Q: What does the Bethe-Salpeter equation for an X-ray absorption spectrum (on r2SCAN's bands) give for Ba2Cd(BO3)2 [C2/m]?
A: The B K-edge XANES first-peak cross section (BSE) is 7.40 Mb.